First-principles data

When Pd8AgGa2 (space group C2/m, no. 12) is calculated with r2SCAN meta-GGA, the C44 is 56.1 GPa, the C55 is 26.7 GPa, the C66 is 69.6 GPa, the C15 is -13.3 GPa, the C25 is 11.2 GPa and the C35 is 10.6 GPa.
When RbTl2LaI6 (space group R3) is calculated with r²SCAN+rVV10, the average partial charge on rubidium by Bader partitioning is 0.84 e, the average partial charge on thallium by Bader partitioning is 0.61 e, the average partial charge on lanthanum by Bader partitioning is 1.89 e and the average partial charge on iodine by Bader partitioning is -0.66 e.
When C11H16Cl2CuN4 (space group P-1, no. 2) is calculated with HSE06 hybrid DFT, the calculated min. direct gap is 3.20 eV.
When V4OF11 (space group C2, no. 5) is calculated with r²SCAN+U, the valence band edge splitting ΔE_v between spin channels is 0.34 eV and the width of the fully spin-polarized energy window above the CBM is 0.49 eV.
When Pt8In2Sb (space group P4/mmm, no. 123) is calculated with r2SCAN meta-GGA, the formation energy is -0.42 eV per atom.
We ran r2SCAN meta-GGA on Sc4CuS2 (space group Cmcm, no. 63) and found that its average partial charge on scandium by Bader partitioning is 1.41 e, its average partial charge on copper by Bader partitioning is -2.25 e and its average partial charge on sulfur by Bader partitioning is -1.70 e.
We ran r2SCAN meta-GGA on Sr3Ni2Zn2As4 (space group P-3m1, no. 164) and found that its net magnetic moment μ is 0.05 μB/atom.
We ran r2SCAN meta-GGA on Hf3Ti2Rh3 (space group P6_3/mcm, no. 193) and found that its average QTAIM atomic volume of Hf is 15.8 Å^3, its average QTAIM atomic volume of Ti is 10.5 Å^3 and its average QTAIM atomic volume of Rh is 23.4 Å^3.
We ran r2SCAN meta-GGA on Ca2Pt7AlAs3 (space group I-4m2, no. 119) and found that its real part of the dielectric function at 633 nm is -2.3 and its imaginary part of the dielectric constant at a wavelength of 633 nm is 23.
We ran r2SCAN meta-GGA on Ti3TaMn4 (space group Pmmm, no. 47) and found that its formation energy is -0.12 eV per atom.
When CuGa5Te8 (space group C2, no. 5) is calculated with r²SCAN+rVV10, the density of states effective mass for electrons is 0.30 m₀, the conduction-band effective DOS at 300 K is 4.1e+18 cm⁻³, the ΔE to next CB is 0.51 eV, the hole effective mass is 0.52 m₀, the hole DOS mass m_dh is 0.91 m₀ and the effective density of states in the valence band at 300 K is 2.2e+19 cm⁻³.
When LaCu2In3 (space group P6/mmm, no. 191) is calculated with r2SCAN meta-GGA, the bulk modulus B_0 is 78 GPa.
When Ag4SnSb (space group P4/mmm, no. 123) is calculated with r2SCAN meta-GGA (remark: elastically unstable), the crystal density is 9.13 g/cc.
We ran r2SCAN meta-GGA on Sr2Ca6IrAg (space group Fm-3m, no. 225) and found that its average QTAIM atomic volume of Sr is 41.6 Å^3, its average QTAIM atomic volume of Ca is 24.4 Å^3, its average QTAIM atomic volume of Ir is 87.0 Å^3 and its average QTAIM atomic volume of Ag is 73.0 Å^3.
When KNa2CrH6 (space group P2_1/c, no. 14) is calculated with r2SCAN meta-GGA, the formation energy is -0.25 eV per atom.
When SrMg2Cu2 (space group I4/mmm, no. 139) is calculated with r2SCAN meta-GGA, the ε_2^inter(3 eV) is 5.6 and the ε_2^inter(5 eV) is 2.0.